{"compound": "ordered Sn0.5Ge0.5", "space_group": "P3m1, trigonal", "method": "GGA-PBEsol", "remark": "doubtful", "DOS within ~0.2 eV of E_F [states/eV per atom]": 0.150}
{"compound": "WCrO6", "space_group": "P4/mmm", "method": "GGA-PBEsol", "calculated density [g/cm^3]": 5.383, "average nearest-neighbour interatomic distance [Å]": 1.834, "unit-cell parameter a [Å]": 3.726, "c lattice constant [Å]": 7.371, "average of the 6 shortest interatomic distances from the Cr site [Å]": 1.837}
{"compound": "M'-LuTaO4", "space_group": "P2/c", "method": "GGA-PBE", "calculated VBM–CBM gap [eV]": 4.1}
{"compound": "TiSn2Se6", "system": "ultrathin sheet, +3% uniaxial strain along the shortest lattice vector", "method": "GGA-PBE", "unit-cell parameter a [Å]": 3.826, "lattice parameter b [Å]": 19.74, "average nearest-neighbour interatomic distance [Å]": 2.663, "vertical distance between the top and bottom atoms [Å]": 3.181, "shortest bond length from Sn to its first coordination sphere [Å]": 2.722, "first-shell Sn bond distance (max.) [Å]": 2.764}